First-principles data

cubic InAs [F-43m], Al_i, charge state +3 by DFT (PBEsol) (remark: the host's gap nearly or wholly closes in this functional) → stretching force constant between aluminum and each of its 4 nearest arsenic atoms 2.8 eV/Å², stretching force constant between aluminum and each of its 6 nearest indium atoms 1.5 eV/Å²